According to optB86b-vdW on r²SCAN geometries, a Be_Nb center in NbC in Fm-3m (remark: not checked against measurements) has a defect formation energy of dissolved Be, chemical potentials fixed by bulk Be and bulk Nb of 3.21 eV.

According to optB86b-vdW on r²SCAN geometries, an Os_Si center in Pd2Si in P-62m (the lowest of the inequivalent sites, rich limits set by the pure elements or spontaneous vacancies, ignoring other compounds) (remark: not checked against measurements) has a defect formation energy of dissolved Os, Pd-rich chemical potentials, bulk Os reference of 2.29 eV and a defect formation energy of dissolved Os, Si-rich chemical potentials, bulk Os reference of 4.31 eV.

According to RPBE on rescaled r²SCAN geometries, a Cl_i center in IrSi in Pnma (most stable site, Cl taken from Cl2 gas) (remark: not checked against measurements; the small cell strains the interstitial, raising its energy) has an energy of solution ΔE_sol (ZPE not included) of 4.93 eV and a ΔE_sol (with r2SCAN ZPE correction) of 4.97 eV.